First-principles data

## PdNiGeSi [Pmn21], [100], [010] shear strain component = +2.25%
PET-MAD-S 1.6 (machine-learned potential) results
E(ε) − E(0): 1.782 meV per atom
shear stress: 1.816 GPa

## In4HfZrSi2O14 [Cm], in the Y4HfZrSi2O14 lattice
HSEsol results
calculated smallest valence-to-conduction band gap at the same k-point: 4.184 eV